Calculations on La2Ni8SiGe (space group Immm) with optB88-vdW yield a near-Fermi-level density of states (DOS, window half-width ≈ 0.4 eV) of 0.636 states/eV per atom.

Calculations on ordered Sn0.125Si0.875 (space group P-4m2) with PET-OMAD-S (machine-learned potential) yield an atomic volume of 22 A^3/atom.

With PET-OMAD-S+D3(BJ) (machine-learned potential), we obtain for LaCl2I (space group R-3m) an atomic volume of 28 A^3/atom.

With HSE06, we obtain for Mg2CdS2Se (space group R3m) a calculated minimum direct band gap of 2.558 eV.